Simulation summary

[rev-vdW-DF2] Ti_W–V_Se complex in free-standing monolayer 2H-WSe2 (remark: not checked against measurements): pairing energy (positive means attraction) for neutral pair from neutral constituents = 0.10 eV
[HSE06 hybrid DFT] Mn_Mo–V_Se complex in free-standing monolayer 2H-MoSe2 (remark: not checked against measurements): pairing energy (positive means attraction) for neutral pair from neutral constituents = 1.24 eV
[r2SCAN+rVV10] substitutional N at one S site next to a vacant S site in the same S plane of freestanding single-layer 2H-WS2 (remark: not checked against measurements): pairing energy (positive means attraction) for neutral pair from neutral constituents = 0.05 eV
[HSE06 hybrid DFT] N on S's site beside N on S's site across the layer in free-standing monolayer 2H-MoS2 (remark: not checked against measurements): pairing energy (positive means attraction) for neutral pair from neutral constituents = 0.67 eV